First-principles data

## Si7C (I-42m), at 2.5 GPa
r²SCAN results
volume change: -2.023 %

## K2BaTa2O7 (I4/mmm), at 8 GPa
HSE06 results
volume change: -6.141 %

## TiF (R-3m), at 3 GPa
r²SCAN+D3(BJ) results
volume change: -3.901 %

## AlTe (R3m), at 6 GPa
r²SCAN+D3(BJ) results
volume change: -13.87 %

## V4Mo (R-3m), at 12 GPa
r²SCAN results
volume change: -5.138 %

## TaAg2Cu3 (P4mm), at 8 GPa
r²SCAN results
volume change: -4.759 %

## Hf2ZrSeTe5 (P3m1), at 2 GPa
r²SCAN+D3(BJ) results
volume change: -6.090 %

## InGa2P2As (I-4m2), at 1.5 GPa
r²SCAN results
volume change: -1.887 %